Task: estimate the r2SCAN with HSE06 band edges result for Ca$_5$Au$_2$ on top of InAs (001) (remark: this method failed its lab check).
Answer: electron barrier -0.74 eV and hole barrier 0.99 eV

Q: What does r2SCAN with HSE06 band edges give for a crystalline HfNbN$_2$ electrode on amorphous ZrO$_2$, with 4.5 interfacial O atoms per nm² (remark: a learned potential made the glass; doubtful)?
A: The hole barrier is 3.367 eV.

Q: What does DFT (r2SCAN) give for crystalline AlMo on amorphous HfO2 with 7 O/nm² between them (remark: a learned potential made the glass; this method failed its lab check)?
A: The effective work function is 3.861 eV.

Q: What does r2SCAN+rVV10 with HSE06 band edges give for the tetragonal SrZnF$_4$ (112)/tetragonal Ba$_2$ZrS$_4$ (110) heterojunction?
A: The valence offset (film less substrate) is -4.34 eV and the conduction offset (film less substrate) is 1.95 eV.

Q: What does r2SCAN+rVV10 give for rhombohedral SnSb$_2$Te$_4$ (0001)/rhombohedral GeSb$_2$Te$_4$ (0001)?
A: The work of separation is 0.34 J/m², the shortest distance across is 3.89 Å and the interface dipole is -0.01 eV.

Task: estimate the r2SCAN+rVV10 result for 1L-SnS$_2$ supported on Ti (0001) (remark: the sheet didn't stay whole).
Answer: unrelaxed work of separation 9.192 J/m², spacing 1.521 Å, work function of the contact 4.681 eV and change of vacuum level on adding the sheet 1.395 eV

Task: estimate the r2SCAN+rVV10 result for tetragonal MoB (001)/cubic BN (100).
Answer: shortest distance across 1.52 Å and interface dipole 0.71 eV

Q: What does r2SCAN+rVV10 give for tetragonal NbPd$_3$ (112)/orthorhombic GdAlO$_3$ (001)?
A: The shortest distance across is 1.98 Å and the interface dipole is 1.34 eV.

Task: estimate the r2SCAN+rVV10 with HSE06 band edges result for monolayer ZrS3 on PdTe2 (remark: this method failed a lab check: a barrier's change between two contacts, against spectra).
Answer: electron barrier 0.253 eV and hole barrier 1.771 eV

Q: What does r2SCAN+rVV10 give for hexagonal Tm (10-10)/tetragonal SrMoO$_4$ (001)?
A: The shortest distance across is 2.05 Å and the interface dipole is 0.09 eV.

Task: estimate the r2SCAN with HSE06 band edges result for a crystalline MoZrC$_2$ electrode on amorphous HfSiO$_4$, with 2 interfacial O atoms per nm² (remark: a learned potential made the glass; doubtful).
Answer: hole barrier 4.673 eV

Q: What does DFT (r2SCAN) give for Ru$_2$B$_3$ on top of Ge (110)?
A: The interface energy is 1.34 J/m².

Q: What does r2SCAN+rVV10 with HSE06 band edges give for the cubic BAs (110)/orthorhombic TlI (010) heterojunction?
A: The valence offset (film less substrate) is 1.28 eV.

Q: What does DFT (r2SCAN) give for Be$_4$B on top of H-terminated diamond (001)?
A: The interface energy is 1.85 J/m².

Q: What does r2SCAN+rVV10 give for cubic AlSb (110)/monoclinic SrNb$_2$O$_6$ (010)?
A: The work of separation is 0.62 J/m², the shortest distance across is 1.78 Å and the interface dipole is 1.02 eV.

Task: estimate the r2SCAN+rVV10 with HSE06 band edges result for the cubic BP (100)/rhombohedral AgScO$_2$ (01-12) heterojunction.
Answer: valence offset (film less substrate) 2.25 eV and conduction offset (film less substrate) 0.68 eV